* ordered Cd0.5Zn0.5O (P-4m2, #115), +0.75% axial strain in the [100] direction: revPBE+D3 strain energy per atom 0.211 meV per atom, σ_uniaxial (tensile > 0) 0.591 GPa
* In2O (indium suboxide) (Pn-3m, #224): LAK cell volume per atom 22.2 Å3/atom
* HfSnSi2O8 (I-4m2, #119): DFT-LDA (remark: doubtful: it includes the strain energy of another functional's geometry) ΔH_f -3.02 eV per atom
* In3Ga2AlN6 (Cm): SevenNet-0 (machine-learned potential) softest optical mode frequency at q = 0 (negative if unstable) 85.09 cm-1
* InGaPSb (Pmm2), +1.2% biaxial strain in the (100) plane: SevenNet-0 (machine-learned potential) cell volume per atom 28.3 Å3/atom
* ordered Sn0.5Ge0.5 (Pmma, #51), strained +0.75% in shear between [100] and [010]: PBE+D3(BJ) calculated bandgap 0.00 eV
* ZnTe (zinc telluride): DFT (PBE) (remark: doubtful) direction-averaged optical dielectric constant 9.102; vs experimental value: electronic permittivity 7.28 (sphalerite)
* Sn3MgO4 (Amm2), +0.8% biaxial strain in the (001) plane: PBE+D3(BJ) (remark: without LO-TO splitting) maximum zone-center phonon frequency (no LO-TO splitting) 554 cm-1
* Ba2LaSbO6 (C2/m, #12), at p = 6 GPa: PW91 calculated bandgap 3.52 eV
* YScAlN3 (Amm2), at 4 GPa: MACE-MPA-0 (machine-learned potential) cell volume per atom 11.9 Å3/atom
* NbW3S8 (Pmm2, #25), +1% isotropic strain within the (010) plane: vdW-DF-C09 (remark: doubtful) density of electronic states g(E) within roughly 0.4 eV on either side of the Fermi level 0.227 states/eV per atom
* Sn2SeTe (C2/m): rev-vdW-DF2 density 6.283 g/cm³, nearest-neighbor distance averaged over all atoms 2.847 Å, cell parameter a 12.12 Å, b-axis lattice constant 4.380 Å, c lattice constant 8.839 Å, β (conventional cell) 90.88 degrees
* MoTeSe, free-standing 2D crystal: DFT (PBEsol) nearest-neighbor distance averaged over all atoms 2.592 Å, thickness between the outermost atoms 3.918 Å, cell parameter a 3.311 Å, b-axis lattice constant 6.070 Å, average distance from the Mo site to its 8 nearest neighbors 2.685 Å
* Nb3WO8 (Cmmm, #65), +1.5% isotropic strain within the (100) plane: DFT (PBEsol) density of electronic states g(E) within roughly 0.4 eV on either side of the Fermi level 0.482 states/eV per atom, strain energy per atom 8.982 meV per atom, half-trace of the in-plane stress tensor (compression negative) 8.519 GPa
* MgZnAl4S8 (F-43m): DFT (PBEsol) Poisson's ratio (Voigt–Reuss–Hill average) 0.303, longitudinal wave velocity of the polycrystalline aggregate 6.930 km s⁻¹, v_t (polycrystal) 3.681 km s⁻¹, Debye temperature from elastic constants 465.4 K
* Sc2Ge2Se5 (P-3m1, #164): rev-vdW-DF2 cell volume per atom 23.5 Å3/atom
* GeZn2PSb (P4mm, #99), at p = 1.5 GPa: DFT (PBE) density of electronic states g(E) within roughly 0.2 eV on either side of the Fermi level 0.331 states/eV per atom
* InYAlN3 (P21, #4): DFT (PBEsol) (remark: without LO-TO splitting) maximum zone-center phonon frequency (no LO-TO splitting) 698 cm-1
* LiAu (lithium auride) (P2/m, #10): DFT (PBE) smallest separation between any gold atom and another atom 2.624 Å
* AuCl, sheet, on the lattice of AuBr: DFT (PBE) IP 5.84 eV
* ZrNb5CN5 (P3m1, #156): DFT (r2SCAN) cell parameter a 3.021 Å, c lattice constant 16.66 Å, density 8.043 g/cm³, nearest-neighbor distance averaged over all atoms 2.204 Å, min. Nb–1NN distance 2.163 Å, first-shell Nb bond distance (max.) 2.282 Å
* B82 Ni2In, at p = 10 GPa: LAK calculated bandgap 0.00 eV
* NaInO2 (sodium indate) (R-3m, #166): DFT (PBE) cell volume per atom 12.9 Å3/atom
* Al2InN3 (Immm): DFT (PBE) density 5.786 g/cm³, nearest-neighbor distance averaged over all atoms 2.059 Å, cell parameter a 3.018 Å, b-axis lattice constant 4.371 Å, c lattice constant 9.174 Å, average distance from the Al site to its 6 nearest neighbors 2.121 Å